First-principles data

| crystal | space group | system | functional | remark | surface energy [J/m²] |
|---|---|---|---|---|---|
| TaPt | #51 | (100) slab, thickness t = 11.5 Å | SevenNet-0 (machine-learned potential) | - | 1.72 |
| Fe4Pd5 | #139 | (100) slab, thickness t = 8.0 Å | optB88-vdW | doubtful: it includes the strain energy of another functional's geometry | 1.96 |
| V4Pd5 | #139 | (001) slab, thickness t = 3.7 Å | PBEsol | - | 2.14 |
| Cd3O2Cl2 | #14 | (001) slab, thickness t = 8.9 Å | LDA | doubtful: it includes the strain energy of another functional's geometry | 0.81 |
| NdAsO4 | #88 | (001) slab, thickness t = 5.7 Å | PET-OMat-S (machine-learned potential) | - | 0.65 |
| MgPtSn | #189 | (10-10) slab, thickness t = 17.2 Å | HSE06 | doubtful: it includes the strain energy of another functional's geometry | 1.20 |
| Ba2YMoO6 | Fm-3m | (110) surface, 5.9 Å film | PBEsol | - | 1.22 |
| MgAuCu2 | #139 | (100) slab, thickness t = 5.8 Å | PBEsol | - | 1.35 |
| Mg2Sc2Cu | #139 | (110) slab, thickness t = 4.6 Å | PET-OMAD-S (machine-learned potential) | - | 1.02 |
| MgCd2O3 | #9 | (010) slab, thickness t = 15.6 Å | r2SCAN+rVV10 | - | 1.32 |
| C54 TiGe2 | - | (001) slab, thickness t = 10.9 Å | PBEsol | - | 1.76 |
| Ta2WMn | P4/mmm | (110) surface, 4.4 Å film | PBEsol+SOC | - | 3.00 |
| PdAgSn2 | #164 | (11-20) slab, thickness t = 10.4 Å | MACE-MPA-0 (machine-learned potential) | - | 0.68 |
| Ca2YZn3 | #123 | (110) slab, thickness t = 10.1 Å | r2SCAN+SOC | doubtful: it includes the strain energy of another functional's geometry | 0.85 |
| FeCo3Ge | #63 | (001) slab, thickness t = 4.0 Å | PBEsol | - | 2.12 |
| MoSiC2 | #160 | (11-20) slab, thickness t = 6.2 Å | PET-MAD-S 1.6 (machine-learned potential) | - | 2.06 |
| SrPtIn | #62 | (010) slab, thickness t = 9.1 Å | TM | doubtful: it includes the strain energy of another functional's geometry | 1.01 |
| Ti2Mo3 | #166 | (11-20) slab, thickness t = 11.0 Å | BEEF-vdW | doubtful: it includes the strain energy of another functional's geometry | 2.44 |
| Ti6N5 | #12 | (110) slab, thickness t = 12.8 Å | PET-MAD-S 1.6 (machine-learned potential) | - | 2.83 |
| NiCu5 | #164 | (11-20) slab, thickness t = 3.8 Å | MEAM (force field) | - | 1.48 |
| Sc6Ag5Sn | #71 | (001) slab, thickness t = 14.4 Å | rev-vdW-DF2 | doubtful: it includes the strain energy of another functional's geometry | 1.34 |
| MnFe2PtNi2 | #99 | (110) slab, thickness t = 7.4 Å | r2SCAN | not the ground state; doubtful: it includes the strain energy of another functional's geometry | 2.07 |
| Sr2Cu | Pnma | (010) surface, 8.6 Å film | r2SCAN+SOC | doubtful: it includes the strain energy of another functional's geometry | 0.56 |
| Hf2ZrC2N | #164 | (10-10) slab, thickness t = 11.3 Å | r2SCAN+SOC | doubtful: it includes the strain energy of another functional's geometry | 3.95 |